Calculated properties

Within r²SCAN, rhombohedral CaPO$_3$ (space group R$\bar{3}$) is found to have an onset of strong absorption (10 per μm) of 2.875 eV, a reflectance at 589 nm of 18.89 %, a refractive index at 589 nm of 2.537, an extinction coefficient at 589 nm of 0.000, a refractive index at 193 nm of 2.107 and an extinction coefficient at 193 nm of 0.558.
Within PET-OMAD-S (machine-learned potential), a two-dimensional structure of Ge$_2$S$_3$Te (+0.8% in-plane biaxial strain) is found to have an energy relative to the unstrained cell of 1.417 meV/atom and a mean in-plane stress, positive in tension of 0.800 N/m.